Calculated properties

We ran r²SCAN+rVV10 on a free-standing (100) slab of polar orthorhombic (Pca21) Hf₀.₅Zr₀.₅O₂ with 6 cation layers (polar axis c, Hf and Zr in alternate planes, 1×2 cell, bare, doped with 1 Si for Hf per 51 Å² cell, dopants in the second cation layer at the face with the lower vacuum level before doping) (remark: not checked against measurements; the doped film is only metastable) and found that its solution energy (taking up α-cristobalite and giving off monoclinic HfO2) is 0.231 eV per Si and its change on doping in the vacuum-level step (face with the higher vacuum level before doping minus face with the lower vacuum level before doping) is -0.07 eV.

We ran r²SCAN+rVV10 on a free-standing (-111) film of 6 cation layers cut from monoclinic (P21/c) HfO2 (2×1 cell, bare, doped with 1 Si for Hf per 87 Å² cell, dopants in the second cation layer) (remark: not checked against measurements) and found that its solution energy (taking up α-cristobalite and giving off monoclinic HfO2) is 2.159 eV per Si and its change on doping in the vacuum-level step (face near the dopants minus far face) is -0.05 eV.